First-principles data

BEEF-vdW predicts that TiNiSb (space group F-43m) has a spin moment at the Ti site of 0.00 μ_B.